Within PET-OMAD-S (machine-learned potential), Ca3MgTe4 in Pm-3m is found to have a Hill shear modulus of 26.30 GPa, a VRH Young's modulus of 63.88 GPa, a Γ-point frequency of the computational cell's topmost phonon branch of 188.0 cm-1, a ΔE_mix vs. Fm-3m CaTe and Fm-3m MgTe of 30.21 meV per atom, a polycrystalline Poisson's ratio ν (Hill average) of 0.214 and a polycrystalline longitudinal sound velocity of 3.988 km/s.
Pd2AgSn2 in P-3m1 was studied in SOGGA, where its N(E) within ~0.2 eV of E_F equals 0.300 states/eV per atom.